At the GGA-PBEsol level, Bi2FeAlO6 (R3) (sheared by +4.5% between the [1-100] and [0001] axes) (remark: doubtful) shows a harmonic mean of the directional hole effective masses of 2.885 m0.
According to PET-OMat-S (machine-learned potential), ordered In0.4Ga0.4Al0.2P (Cm) (ε_biax = +2% in the (010) plane, all other strains zero) has a total energy per atom referenced to zero strain of 9.413 meV atom⁻¹ and an average in-plane normal stress (+ tensile, − compressive) of 3.136 GPa.
At the GGA-PBEsol level, ordered PdGe0.4Si0.6 (C2/m) shows a length of lattice vector a of 12.85 Å, a lattice constant b of 3.876 Å, a unit-cell edge length c of 6.737 Å, a volumetric mass density of 8.197 g/cm³, an average nearest-neighbour interatomic distance of 2.433 Å and a conventional-cell β of 113.1 °.
According to GGA-PBEsol, perovskite LaLuO3 (pressure: 4 GPa) has a computed Eg (direct) of 4.132 eV. As measured, LaLuO3 (perovskite, Pnma) at ambient pressure has an optical gap of 5.6 eV.